{"compound": "Ti interstitial in a-HfO2", "system": "charge +4, mean over cells' lowest sites", "method": "DFT-r2SCAN", "remark": "this method missed its lab check; a learned potential made the glass", "distance from Ti to its nearest atom [Å]": 1.80}